Computed values

Formula  Symmetry  Case  Theory  Remark  Result
hydroxylated monoclinic HfO2(-111), with 2.3 terminal OH and 2.3 bridging OH per nm²  -  surface Hf atom (bonded to 6 O, and to N of the adsorbate; 1.5 Å below the adsorbate-free surface's top heavy atom) beside the adsorbed product of the step O-Ta(NtBu)(NEt2)2* + H2O → O-Ta(NtBu)(NEt2)(OH)* + HNEt2 (earlier: Ta(NtBu)(NEt2)3 binds at O-H and loses NEt2 as HNEt2), coverage 0.76 per nm²  HSE06 ΔSCF on r2SCAN+rVV10 geometries  its lab check passed, but had no case like this; its calibration, in a metal, may not carry over; the product may have lower forms; less sure for a transition metal in a compound  Hf 4f7/2 core-level binding energy (CLBE, from the surface's pre-adsorption vacuum level, aligned to one measured peak) 21.22 eV
HfZrO4  Pc, monoclinic  substitutional nitrogen on the oxygen site next to substitutional nitrogen on the oxygen site (N_O–N_O), polar orthorhombic phase, Hf and Zr in alternate (001) planes, charge -1, spin 1/2, on the O site with 2 Hf and 1 Zr at a mean 2.11 Å and the O site with 2 Hf and 2 Zr at a mean 2.19 Å, about C1 symmetry, nucleus: O with 2 Zr at 2.02 to 2.22 Å and 1 Hf at 2.11 Å, 2.86 Å from the atom with the most spin  HSE06  this charge is never the stable one  a_iso(¹⁷O) -9.34 MHz; ¹⁷O anisotropic HFCC A_aniso (A∥ = A_iso + 2A_aniso) -3.69 MHz; spin density integrated over the atom's Voronoi cell 0.020 electrons; net s-electron spin within the atom's projector augmented-wave sphere 0.001 electrons; p-orbital spin population in the atom's PAW sphere 0.018 electrons
amorphous HfO2/amorphous In2O3 heterostructure  -  O atom (bonded to 1 H at 0.97 Å and 2 In at 2.10 to 2.22 Å; bonded to the added H; 5.8 Å into the amorphous In2O3 from the interface) at an O vacancy with added 2 H (charge +4; 5.2 Å into the amorphous In2O3 from the interface) in a stack  PBEsol ΔSCF on HSE06 geometries  atoms' shifts narrowly missed their lab check; one small model of the interface; includes a wider rearrangement of the stack; an unsure alignment; the passivant doesn't stay bonded at the defect  ΔEB(O 1s) relative to the same atom in the defect-free system 1.44 eV; O 1s chemical shift due to initial-state effects, relative to the same atom in the defect-free system 0.67 eV; final-state component of the O 1s CLS vs. the same atom in the defect-free cell 0.77 eV
dissociation of adsorbed Al(N(CH3)2)3Br into adsorbed Al(N(CH3)2)3 and adsorbed Br on Al-terminated D0₂₃-ZrAl3(110)  -  -  optB88-vdW//rev-vdW-DF2  the same calculation in rev-vdW-DF2 missed its lab check  activation energy from the adsorbed reactant 0.64 eV
zircon (ZrSiO4)  -  oxygen vacancy next to substitutional yttrium on the zirconium site (V_O–Y_Zr), charge 0, spin 1/2, about Cs symmetry, nucleus: Zr with 8 O at 2.11 to 2.28 Å, 3.66 Å from the atom with the most spin  DD-PBE0 on HSE06 geometries  this charge is never the stable one  ⁹¹Zr nuclear quadrupole coupling constant (NQCC) 22.9 MHz; spin density integrated over the atom's Voronoi cell 0.011 electrons
AlN  -  substitutional cadmium on the aluminum site (Cd_Al), charge 0, spin 1/2, about C3v symmetry, nucleus: N with 4 Al at 1.91 to 1.92 Å, 5.22 Å from the atom with the most spin  PBEsol on HSE06 geometries  -  ¹⁴N Fermi contact hyperfine constant 2.36 MHz; ¹⁴N anisotropic hyperfine constant b (A∥ = a + 2b) 0.80 MHz; ¹⁴N NQCC 0.17 MHz; spin density integrated over the atom's Voronoi cell 0.016 electrons
HCOOH/Si0.5Ge0.5(100) adsorption system, clean p(2×2) substrate with buckled dimers  -  molecular adsorption, coverage 0.82 nm⁻²  ωB97M-V//r2SCAN+rVV10  the same calculation in r2SCAN+rVV10 missed its lab check; one random arrangement of the alloy  adsorption energy, negative when adsorption is favourable -1.24 eV
bare Cu(111)  -  Si atom (bonded to N and 3 C) of intact adsorbed SiMe3(NH2), coverage 1.14 per nm²  r2SCAN on r2SCAN+rVV10 geometries  -  ground-state q_Bader(Si) 2.85 e
the reaction AlCl3* → AlCl2* + Cl* on Al/Ni-terminated NiAl(110) precovered with 1.2 iPr-dad per nm²  -  1.64 nm² cell, iPr-dad: 1,4-diisopropyl-1,4-diazabutadiene  rev-vdW-DF2  this method missed its lab check on clean surfaces' barriers  activation energy from the adsorbed reactant 0.32 eV; energy of the activated complex relative to the reactant in the gas phase -1.76 eV
clean Si(001)-2×1 with rebonded SB steps  -  reaction C2H2(g) → C2H2* (addition to dangling bonds; one C atom bonds to each site) at two neighbouring rebonded atoms at a step's foot (bare Si and bare Si), 4.73 nm² cell  HSE06-D3(BJ)//r2SCAN+rVV10  r2SCAN+rVV10 missed its lab check on barriers; a barrierless path may exist; a higher saddle may lie on the way; a lower path may exist; the saddle may be that of another motion; the steps were kept buckled, though a level form with spins is lower in some methods  transition-state energy relative to the separated reactants -0.79 eV
F diffusion along the Σ11 (113)[1-10] symmetric tilt grain boundary in fcc Rh  -  -  PBEsol  the same calculation in r2SCAN missed its lab check  activation enthalpy of diffusion in the [1-10] direction, including any defect formation enthalpy 1.60 eV; activation enthalpy of diffusion in the [33-2] direction, including any defect formation enthalpy 2.27 eV; minimum activation energy over directions, referenced to bulk diffusion -0.87 eV; segregation-corrected activation energy difference, Qgb + E_seg − Q_bulk (easiest direction) -1.66 eV
amorphous Si3N4 slab bearing 4.3 NH2 and 4.3 NH per square nanometer of surface  -  etch step (*N)3SiF + HF(g) + H2O(g) → (*N)2SiF2 + *NH + H2O(g) (HF breaking the Si-N back bond, with H2O as the proton's relay), attack on the 1.74 Å bond of the Si with pre-reaction bonds to F (1.61 Å) and N (1.74, 1.74, 1.75 Å), in a cell of 1.16 nm²  HSE06-D3(BJ)//r2SCAN+rVV10  not checked against measurements; one patch of a glass that a learned potential made; one site of one small amorphous model; the surface is metastable, as it has a lower form  co-adsorption energy of the two reactant molecules (negative if bound) -1.51 eV
non-crystalline In–Ga–Zn oxide with [In]:[Ga]:[Zn] = 4:1:1  -  O atom (bonded to 4 In; 1.81 Å from the defect) at an O vacancy with one H 3.7 Å away (charge -1; as H on metal; the missing O was bonded to 4 In; the metals nearest to the vacant site are Ga at 1.7 Å, In at 1.7 Å, In at 1.8 Å, In at 3.2 Å and Zn at 3.6 Å)  r2SCAN  not checked against measurements; a learned potential made the glass; it may ionize in a larger cell; metals trap two of the electrons, and in HSE06 such forms are almost never as stable as charge +1; without the cell's charged background, about 0.2 eV higher per unit of positive charge; with the core hole its sign may differ  initial-state O 1s core-level binding energy shift relative to the O average in the defect-free film -0.28 eV; initial-state O 1s core-level shift (CLS) from the same atom's binding energy in the pristine structure 0.07 eV
BN  F-43m  Mn on B's site, charge -1, spin 5/2, about Td symmetry, nucleus: N with 3 B at 1.50 Å and 1 Mn at 1.86 Å, 1.86 Å from the atom with the most spin, mean of 4 alike  r2SCAN on HSE06 geometries  -  ¹⁴N NQCC -2.65 MHz; spin density integrated over the atom's Voronoi cell 0.105 electrons
Al vacancy near the interface of Si3N4 on polar Al0.25Ga0.75N surfaces  -  1.4 Å into Al0.25Ga0.75N from interface 2, N-face Al0.25Ga0.75N (000-1) / Si3N4, 4-fold N coordination  HSE06  one site in one model  total spin magnetisation in charge state -3 0.00 μ_B; closest N–N distance across the vacancy at charge -3 2.88 Å
regular silicon-oxygen bond near the interface of amorphous Y2O3 on amorphous SiO2  -  0.7 Å into the amorphous SiO2 from interface 1, total charge 0, reaction: Si-O + H2 → Si-H + H-O  RPBE + transition-state theory with a kT/h prefactor  one path at one site in one model; may include a change elsewhere in the stack; not checked against measurements  decadic logarithm of the forward rate constant in 1/s, corrected for zero-point energy, at 125 °C -3.3; decadic logarithm of the forward rate constant in 1/s, corrected for zero-point energy, at 400 °C 3.6; log10 of the ZPE-corrected reverse rate constant in s⁻¹ at 125 °C -1.7; log10 of the ZPE-corrected reverse rate constant in s⁻¹ at 400 °C 4.5
corundum (Al2O3)  -  substitutional nickel on the aluminum site (Ni_Al), charge -2, spin 1/2, about C1 symmetry, nucleus: O with 3 Al at 1.77 to 1.87 Å and 1 Ni at 2.00 Å, 2.0 Å from the atom with the most spin  PBEsol on HSE06 geometries  -  a_iso(¹⁷O) -7.27 MHz; ¹⁷O anisotropic HFCC A_aniso (A∥ = A_iso + 2A_aniso) -2.80 MHz; e²qQ/h for ¹⁷O 1.90 MHz; spin density integrated over the atom's Voronoi cell 0.009 electrons
amorphous Hf2Si2O5N2 network  -  reaction Si-O + HCl → Si-Cl + H-O of one molecule with one Si-O bond, at one 1.6 Å bond picked for a low transition state and for a low product, with the attacked Si bonded to 3 O and 1 N, and the leaving O to 1 Si and 1 Hf at an angle of 137° to the bond, before the molecule comes  r2SCAN+rVV10  a learned potential made the glass  Bader charge on Si at the site of attack 3.18 e; partial charge (Bader) on the leaving O -1.48 e
H* on Si-terminated PtSi(011) (b < a < c) pre-covered with 15.8 Si nm⁻²  -  surface cell area 1.58 nm²  rev-vdW-DF2  the surface itself rearranges; the layer rearranges into a lower form than its reference; an adsorbed state may be short-lived; the search may have missed a lower arrangement of the layer  net QTAIM charge on the adsorbate -0.62 e; work function change upon adsorption, ΔΦ 0.08 eV; highest adsorbate normal-mode frequency (harmonic approximation) 2072 cm^-1
interstitial O in amorphous InGaZnO4  -  at a site where it rests at charge 0 as a peroxide ion, with O bonded to Ga at 1.88 Å, Zn at 2.07 Å, and O bonded to Zn at 2.00 Å, Zn at 2.22 Å  HSE06 (relaxed in HSE06)  a learned potential made the glass; not checked against measurements, and a related check on crystals missed; one site in one model; includes a lasting rearrangement of the glass; a lower form of another sort isn't counted  (0/-) thermodynamic transition level below the conduction band edge 0.90 eV; (-/2-) thermodynamic transition level below the conduction band edge 1.50 eV; (0/-) thermodynamic transition level above the valence band edge 1.74 eV; (-/2-) thermodynamic transition level above the valence band edge 1.14 eV
the gas-phase protolysis VOCl3 + CH3CH(CH3)OH → VO(CH3CH(CH3)O)Cl2 + HCl  -  -  ωB97X-D3(BJ)  -  length of the new vanadium–oxygen bond in the first reaction product 1.71 Å; BO_Mayer(V–O) of the new bond in product 1 1.17; first product's Hirshfeld charge on vanadium 0.49 e; new H–Cl bond length in the second product 1.28 Å; second-product Mayer bond order for the newly created H–Cl bond 0.99
gas-phase protolysis Ti(NH2)CpCl2 + NH3 → Ti(NH2)2CpCl + HCl  -  -  CCSD(T)//ωB97X-D3(BJ)  the same calculation in ωB97M-V missed its lab check on transition metals' reaction enthalpies  ΔH of reaction at 298 K 90.2 kJ mol⁻¹
amorphous form of Ga2O3  -  O atom (bonded to 3 Ga at 1.87 to 2.07 Å), pristine structure from quench run 7  LAK on r2SCAN geometries  such values missed their lab check; a learned potential made the glass; the sign means little, as η is near 1  ¹⁷O C_Q -4.48 MHz
reaction TaH(Cp)* → TaH* + (Cp)* on N-terminated ε-TaN(10-11)  -  -  rev-vdW-DF2  this method missed its lab check; a much lower path may exist; only an estimate, as no saddle converged  activation energy from the adsorbed reactant 2.19 eV
gas-phase ion-pair formation e⁻ + PdCpH → PdH⁺ + Cp⁻ + e⁻  -  -  B2GP-PLYP-D3(BJ)//ωB97X-D3(BJ)  not checked against measurements  thermodynamic energy threshold E_thr at 0 K 9.07 eV
gas-phase dissociative electron attachment e⁻ + Pt(CO)3(CNMe) → Pt(CO)3 + CNMe⁻ (as loosely held pieces)  -  CNMe: methyl isocyanide  r2SCAN-D4//ωB97X-D3(BJ)  not checked against measurements  thermodynamic energy threshold E_thr at 0 K 1.11 eV
a-In-Ga-O (cation ratio In:Ga = 2:1)  -  In atom (bonded to 7 O at 2.17 to 2.39 Å), pristine structure from quench run 5  LAK on r2SCAN geometries  such values missed their lab check, which had only other elements; a learned potential made the glass  ¹¹⁵In quadrupole coupling C_Q (eQV_zz/h) 136 MHz
hydroxylated (001) surface of monoclinic ZrO2 with 7.5 bridging OH groups per nm²  -  band of the antisymmetric deformation of CH3 bonded to Si (6 modes per cell) at the reacting site after the step O-H* + SiMe3(NMe2) → O-SiMe3* + HNMe2, cell area 1.1 nm²  PBEsol  such values missed their lab check in r2SCAN+rVV10; the product may have lower forms  intensity-weighted band center in the harmonic approximation 1390 cm^-1
hcp-Ru (21-31) twin boundary (solute: Co)  -  substitutional (Ru replaced), solute loading 1.07 atoms per nm²  LDA  the functionals differ on the solute's moment  moment on the Co solute atom 0.00 μ_B
atomic F adsorbed on Si-terminated TaSi2(10-12) precovered with 3.9 Cl per nm²  -  1.53 nm² cell  rev-vdW-DF2  this method missed its lab check on clean surfaces  surface binding energy of the adsorbate, Eb (negative if bound) -5.34 eV; shift in adsorption energy vs. the clean surface (positive if weaker) -0.24 eV
non-crystalline In–Ga–Zn oxide with [In]:[Ga]:[Zn] = 2:3:1  -  O atom (bonded to 2 In, 1 Ga and 1 Zn; 3.82 Å from the defect) at interstitial H (charge -1; as a hydroxyl; nearest metals Ga at 2.3 Å, Ga at 2.4 Å, In at 2.7 Å, In at 2.8 Å and In at 3.0 Å)  r2SCAN  such values missed their lab check; a learned potential made the glass; metals trap two of the electrons, and in HSE06 such forms are almost never as stable as charge +1; includes a lasting rearrangement of the glass  ¹⁷O C_Q -3.82 MHz; quadrupolar asymmetry parameter ηQ 0.61
OH-terminated 4H-SiC(0001), one OH per outermost Si atom  -  ordered monolayer of the silanetriol C6H7F9O3Si (O-H* + R-Si(OH)3 → O-Si(OH)2R* + H2O, R = 1H,1H,2H,2H-perfluorohexyl), 2-molecule cell, 3.49 molecules/nm²  r2SCAN+rVV10 on rev-vdW-DF2 geometries  not checked against measurements; on the hexagonally stacked one of this polytype's two terraces; the silanes aren't cross-linked  energy change per molecule on reaction of the gas with the uncoated surface (negative if energy is released) -1.09 eV